Simulation summary

Sn6Nb5S16 (Cm) | a learned potential, on slabs that it relaxed and DFT didn't | mean surface energy of the equilibrium shape, from slabs that a learned potential relaxed and DFT didn't 0.55 J/m² | share of the equilibrium shape on its main form of face, from slabs that a learned potential relaxed and DFT didn't 45 % | flatness of the equilibrium shape, from slabs that a learned potential relaxed and DFT didn't 2.32 | elongation of the equilibrium shape, from slabs that a learned potential relaxed and DFT didn't 1.1 | sphericity of the equilibrium shape, from slabs that a learned potential relaxed and DFT didn't 0.82
DyAlO3 (dysprosium orthoaluminate) (#62) | a learned potential, on slabs that it relaxed and DFT didn't | mean surface energy of the equilibrium shape, from slabs that a learned potential relaxed and DFT didn't 1.76 J/m² | share of the equilibrium shape on its main form of face, from slabs that a learned potential relaxed and DFT didn't 51 % | flatness of the equilibrium shape, from slabs that a learned potential relaxed and DFT didn't 1.02 | elongation of the equilibrium shape, from slabs that a learned potential relaxed and DFT didn't 1.05 | sphericity of the equilibrium shape, from slabs that a learned potential relaxed and DFT didn't 0.94